Simulation summary

Task: estimate the GGA-PBEsol result for orthorhombic Ga3As2Sb(100) surface in Imm2 (d_slab = 6.2 Å).
Answer: surface energy 0.66 J/m^2